Computed values

AM05 gives NbRhCoGa (space group I-4m2) a density of states N(E) averaged over approximately E_F ± 0.4 eV of 0.624 states/eV per atom.

PET-MAD-S 1.6 (machine-learned potential) predicts that LiSrMgSiN3 (space group C2/m) has an E_form of -1.18 eV atom⁻¹.